{"formula": "Ag3Cu3Al2", "sg": "R-3m, #166", "xc": "PET-OMat-S (machine-learned potential)", "elastic constant C44 [GPa]": 22.54}
{"formula": "Ag2PtSn", "sg": "F-43m, #216", "xc": "DFT (PBEsol)", "density of states within about 0.2 eV of the Fermi level [states/eV per atom]": 0.347, "mean Fermi velocity [10⁵ m/s]": 9.573}
{"formula": "SnPtSe4", "sg": "P-3m1, #164", "xc": "PBE+D3(BJ)", "remark": "doubtful: it relaxed to a cell whose proportions differ from the given one's by over 8%", "formation energy [eV/atom]": -0.4}
{"formula": "BeZnSeTe", "sg": "P3m1, #156", "xc": "DFT (PBE)", "formation energy [eV/atom]": -0.5}